DFT results

Calculations on 2H-CuGaO2 (space group P63/mmc) (under biaxial strain of +3% in the (0001) plane) with PBE (remark: doubtful) yield a hole mass (harmonic mean over directions) of 3.175 m_e.